Simulation summary

Q: What does r2SCAN+rVV10 give for B₂S₂O₉ [No. 5]?
A: The B rms displacement from equilibrium along a, ⟨u_a²⟩^(1/2), at 298 K is 0.073 Å, the rms displacement of B along the b axis at 298 K is 0.074 Å, the root mean square atomic displacement (B, ∥ c, 298 K) is 0.092 Å, the S rms displacement from equilibrium along a, ⟨u_a²⟩^(1/2), at 298 K is 0.066 Å, the rms displacement of S along the b axis at 298 K is 0.069 Å and the root mean square atomic displacement (S, ∥ c, 298 K) is 0.085 Å.